Computed values

We ran HISS on tetragonal RuPdNi2 (#123) (on the lattice of MnPdNi2) (remark: doubtful: the cells may be in different spin or electronic states, so their differences needn't come from the stated change) and found that its density of states within about 0.2 eV of the Fermi level is 0.406 states/eV per atom.
We ran HISS on tetragonal LaRh2Si2N (#139) (+4.5% biaxial strain in the (100) plane, other dimensions held) and found that its density of states within about 0.2 eV of the Fermi level is 0.271 states/eV per atom, its energy relative to the unstrained cell is 79.71 meV/atom and its mean in-plane stress, positive in tension is 16.47 GPa.
When alpha-yttrium dicarbide (+2% biaxial strain in the (001) plane, other dimensions held) is calculated with GGA-PBEsol, the density of states within about 0.2 eV of the Fermi level is 0.257 states/eV per atom, the mean Fermi velocity is 9.298 10⁵ m/s, the energy relative to the unstrained cell is 8.797 meV/atom and the mean in-plane stress, positive in tension is 4.987 GPa.
When AlB2 (P6/mmm) (+1% uniaxial strain along [0001]) is calculated with HISS, the density of states within about 0.2 eV of the Fermi level is 0.105 states/eV per atom, the energy relative to the unstrained cell is 1.198 meV/atom and the uniaxial stress, positive in tension is 4.004 GPa.
When monoclinic InGa2AlN2As2 (#6) (on the lattice of InGa2AlN2P2) is calculated with GGA-PBEsol, the density of states within about 0.2 eV of the Fermi level is 0.135 states/eV per atom.
We ran HSE on α-elemental tin (-2.4% biaxial strain in the (001) plane) and found that its density of states within about 0.2 eV of the Fermi level is 0.007 states/eV per atom, its energy relative to the unstrained cell is 9.820 meV/atom and its mean in-plane stress, positive in tension is -1.890 GPa.
We ran optB86b-vdW on CrB-type NbB (Cmcm) (+3% shear strain between [001] and [010]) and found that its density of states within about 0.2 eV of the Fermi level is 0.240 states/eV per atom, its mean Fermi velocity is 5.894 10⁵ m/s, its energy relative to the unstrained cell is 6.165 meV/atom and its shear stress is 5.754 GPa.
When SnPb2CGe2 (I-4m2) is calculated with PBEsol+D3(BJ), the density of states within about 0.2 eV of the Fermi level is 0.276 states/eV per atom.
When hexagonal HfAg5 (#189) is calculated with SOGGA11, the density of states within about 0.2 eV of the Fermi level is 0.645 states/eV per atom.
When monoclinic Y2Fe2CSi2 (#12) is calculated with r²SCAN, the density of states within about 0.2 eV of the Fermi level is 0.430 states/eV per atom.
When tetragonal Cd2GeSiBi4 (#82) (at 3 GPa) is calculated with DFT-LDA, the density of states within about 0.2 eV of the Fermi level is 0.049 states/eV per atom.
We ran DFT-LDA on trigonal MnSnTaS6 (#156) and found that its density of states within about 0.2 eV of the Fermi level is 0.380 states/eV per atom, its spin polarisation near the Fermi level is -42.01 % and its largest spin moment on one atom is 2.714 μB.
We ran HLE17 on tetragonal Sc4NiIr3 (#139) and found that its density of states within about 0.2 eV of the Fermi level is 0.491 states/eV per atom.
We ran GGA-PBEsol on orthorhombic ScPtCu (#63) and found that its density of states within about 0.2 eV of the Fermi level is 0.621 states/eV per atom, its shear modulus (Hill average) is 47.97 GPa, its Young's modulus (Hill average) is 129.8 GPa, its Drude plasma energy (mean over directions) is 4.120 eV, its resistivity times mean free path, ρλ (mean over directions) is 14.23 10⁻¹⁶ Ω m² and its Poisson's ratio (Hill average) is 0.353.
We ran r²SCAN on MgScTiCSn (Pmmm) (+2.25% uniaxial strain along [010]) and found that its density of states within about 0.2 eV of the Fermi level is 0.563 states/eV per atom, its energy relative to the unstrained cell is 4.617 meV/atom and its uniaxial stress, positive in tension is 3.744 GPa.
We ran GFN1-xTB (tight binding) on SnSi8C (R3m) and found that its density of states within about 0.2 eV of the Fermi level is 0.162 states/eV per atom.